Computed values

NbB2 (P6/mmm), Cl at a vacancy trap on the Nb sublattice, Cl with 10 B and 2 Nb neighbors
functional: PBEsol on rescaled r2SCAN geometries
remark: not checked against measurements; the real crystal is probably full of vacancies, unlike this ideal one; the small cell strains the interstitial, raising its energy
binding energy of interstitial Cl to the vacancy (positive if they attract, without zero-point energy): 5.51 eV
binding energy of interstitial Cl to the vacancy (positive if they attract, with zero-point energy from r2SCAN): 5.54 eV

Ni2Al3 (P-3m1), Cl at a vacancy trap on the Ni sublattice, Cl coordinated by 4 Al
functional: DFT-r2SCAN
remark: not checked against measurements; the lowest interstitial has a host atom off its site, which may take a high barrier to reach; in the undisturbed crystal it would dissolve less, bind to vacancies much more strongly and perhaps move faster
binding energy of interstitial Cl to the vacancy (positive if they attract, without zero-point energy): 1.50 eV
binding energy of interstitial Cl to the vacancy (positive if they attract, with zero-point energy): 1.50 eV

TaN (P-6m2), Cl trapped at a vacancy of N, Cl next to 6 Ta and 8 N
functional: PBEsol on rescaled r2SCAN geometries
remark: not checked against measurements; the small cell strains the interstitial, raising its energy
binding energy of interstitial Cl to the vacancy (positive if they attract, without zero-point energy): 8.55 eV
binding energy of interstitial Cl to the vacancy (positive if they attract, with zero-point energy from r2SCAN): 8.55 eV